First-principles data

Q: What does r²SCAN+rVV10 give for amorphous HfO2 with F (rearranged, 5.0 HF adsorbed per nm²) (periodic surface cell, 1.20 nm² in area) (remark: a rebuilt layer, which a real surface needn't reach; from a provisional projection; one patch of a glass that a learned potential made)?
A: The mean ICOHP before surface modification of the Hf–F and Hf–O backbonds that stay unbroken (surface Hf that binds 1 of the added F atoms) is -4.99 eV and the average ICOHP of intact back bonds to F and O after modification, for surface Hf bonded to 1 added F is -4.72 eV.

Q: What does r²SCAN+rVV10 give for fluorinated wurtzite-type ZnO(10-10) (restructured, F-bearing) after a surface HF uptake of 0.7 molecules/nm² (periodic surface cell, 1.34 nm² in area) (remark: a rebuilt layer, which a real surface needn't reach; from a provisional projection)?
A: The mean ICOHP before surface modification of the Zn–F and Zn–O backbonds that stay unbroken (surface Zn that binds 1 of the added F atoms) is -1.88 eV and the average ICOHP of intact back bonds to F and O after modification, for surface Zn bonded to 1 added F is -1.66 eV.